Relaxed structures from a DFT study of the gas-phase protolysis SiH(CH3)3 + CH3C(O)OH → SiH(CH3)2(OC(CH3)(O)) + CH4

They can include metastable forms and fragments. Learned potentials proposed many of the starting structures.

A free molecule (4 C, 10 H, 2 O and 1 Si atoms, singlet), relaxed in ωB97X-D3(BJ):
17
pbc="F F F"
C -0.035 -0.258 2.923
H -0.545 0.66 3.25
H -0.474 -1.132 3.42
H 1.026 -0.159 3.196
C -0.16 -0.397 1.428
O -0.672 -1.335 0.86
O 0.366 0.648 0.765
Si 0.331 0.693 -0.938
H 1.001 1.991 -1.206
C 1.326 -0.705 -1.65
H 0.838 -1.67 -1.455
H 2.339 -0.729 -1.22
H 1.426 -0.575 -2.74
C -1.42 0.733 -1.557
H -1.924 -0.226 -1.365
H -1.994 1.536 -1.069
H -1.429 0.924 -2.642
